First-principles data

formula & space group & theory & Li K-edge XANES first-peak cross section (BSE) [Mb] \\
\hline
CsLiAlF5 & Imma, no. 74 & the Bethe-Salpeter equation for an X-ray absorption spectrum (on r²SCAN's bands) & 7.60 \\